Formula; Space group; Functional; Orbital moment per Mn atom (M ∥ c) [μB]; Orbital moment per Fe atom (M ∥ c) [μB]; Orbital magnetic moment of manganese with spins along the a axis [μB]; Orbital magnetic moment of iron with spins along the a axis [μB]
V3MnFe2; P4/mmm; r2SCAN with spin–orbit coupling; 0.011; 0.043; 0.011; 0.043